formula & space group & system & method & remark & result \\
\hline
lone Co atom on a substrate-free h-BN monolayer with a four-atom hole left by taking out one N and its three nearest neighbours & - & - & HSE06+rVV10 on r2SCAN+rVV10 geometries & the same calculation in r2SCAN+rVV10 missed its lab check & binding energy (at its deepest site, against the free atom, positive if bound) 6.82 eV; energy relative to an adatom on the pristine sheet (at its deepest site) -6.56 eV \\
single Ni adatom on suspended single-layer 1H-MoS$_2$ containing one S vacancy in its upper face, at 2% biaxial tension & - & - & RPBE on r2SCAN+rVV10 geometries & the same calculation in r2SCAN+rVV10 missed its lab check & binding energy (at its deepest site, against the free atom, positive if bound) 3.70 eV; energy relative to the free atom (at the transition state for passing through) -0.26 eV; energy relative to an adatom on the pristine sheet (at its deepest site) -0.96 eV; energy relative to an adatom on the pristine sheet (at the transition state for passing through) 2.47 eV \\
copper (Cu) & #225 & Al-Al pair (Al on Cu's site), 108-site cell, d$_{pair}$ = 3.58 Å, site-to-site distance 3.57 Å, 4 host neighbors in common & r2SCAN & this method missed its lab check on indium's pairs in Cu and Ag; may not be converged with the k-mesh & binding energy (positive if they attract) 0.012 eV \\
one Sn atom on free-standing monolayer 1H-MoS2 with two neighbouring S vacancies in the upper face & - & - & rev-vdW-DF2 on r2SCAN+rVV10 geometries & the same calculation in r2SCAN+rVV10 missed its lab check & binding energy (at its deepest site, against the free atom, positive if bound) 3.32 eV; energy relative to the free atom (at the transition state for passing through) 1.79 eV; energy relative to an adatom on the pristine sheet (at its deepest site) -2.11 eV; energy relative to an adatom on the pristine sheet (at the transition state for passing through) 2.99 eV \\
Sb adatom on free-standing O-doped 1H-WSe$_2$ monolayer (one upper-face Se replaced by O) & - & - & rev-vdW-DF2 on r2SCAN+rVV10 geometries & the same calculation in r2SCAN+rVV10 missed its lab check & binding energy (at its deepest site, against the free atom, positive if bound) 0.43 eV; energy relative to the free atom (at the transition state for passing through) 4.62 eV; energy relative to an adatom on the pristine sheet (at its deepest site) -0.13 eV; energy relative to an adatom on the pristine sheet (at the transition state for passing through) 4.91 eV \\
K adatom on free-standing graphene with a divacancy having 4 edge C atoms substituted by N & - & - & rev-vdW-DF2 on r2SCAN+rVV10 geometries & the same calculation in r2SCAN+rVV10 missed its lab check & binding energy (at its deepest site, against the free atom, positive if bound) 3.16 eV; energy relative to the free atom (at the transition state for passing through) 0.87 eV; energy relative to an adatom on the pristine sheet (at its deepest site) -1.91 eV; energy relative to an adatom on the pristine sheet (at the transition state for passing through) 2.12 eV \\
one Zr atom on free-standing pristine monolayer 1H-MoTe2 & - & - & r2SCAN+rVV10 & this method missed its lab check & binding energy (at its deepest site, against the free atom, positive if bound) 5.41 eV; energy relative to bulk Zr (at its deepest site) 0.55 eV \\
single Hf atom on freestanding 1T-HfS$_2$ monolayer with one S vacancy in the top S layer & - & - & HSE06+rVV10 on r2SCAN+rVV10 geometries & the same calculation in r2SCAN+rVV10 missed its lab check; a site away from the opening is lower & binding energy (at its deepest site, against the free atom, positive if bound) 5.52 eV; energy relative to an adatom on the pristine sheet (at its deepest site) -0.85 eV \\
single Sb atom on freestanding 1T-PtSe$_2$ monolayer with one Se vacancy in the top Se layer & - & - & HSE06+rVV10 on r2SCAN+rVV10 geometries & the same calculation in r2SCAN+rVV10 missed its lab check; may not be converged & binding energy (at its deepest site, against the free atom, positive if bound) 4.13 eV; energy relative to the free atom (at the transition state for passing through) -0.64 eV; energy relative to an adatom on the pristine sheet (at its deepest site) -2.92 eV; energy relative to an adatom on the pristine sheet (at the transition state for passing through) 0.58 eV \\
one Na atom on free-standing monolayer 1H-TaS2 with one S vacancy in the upper face & - & - & rev-vdW-DF2 & the same calculation in r2SCAN+rVV10 missed its lab check; a site away from the opening is lower & binding energy (at its deepest site, against the free atom, positive if bound) 2.56 eV; energy relative to bulk Na (at its deepest site) -1.54 eV; energy relative to an adatom on the pristine sheet (at its deepest site) 0.46 eV \\
K adatom on a free-standing h-BN monolayer with a 21.8° 5-7 grain boundary with N-N bonds & - & - & HSE06+rVV10 on r2SCAN+rVV10 geometries & the same calculation in r2SCAN+rVV10 missed its lab check & binding energy (at its deepest site, against the free atom, positive if bound) -0.03 eV; energy relative to the free atom (at the transition state for passing through) 7.54 eV; energy relative to an adatom on the pristine sheet (at its deepest site) 0.22 eV; energy relative to an adatom on the pristine sheet (at the transition state for passing through) 7.73 eV \\
iridium (Ir) & #225 & Al-Al pair (Al on Ir's site), supercell with 108 lattice sites & PBEsol on rescaled r2SCAN geometries & the same calculation in r2SCAN missed its lab check on indium's pairs in Cu and Ag & binding energy (of the most stable configuration found, positive if they attract) -0.047 eV \\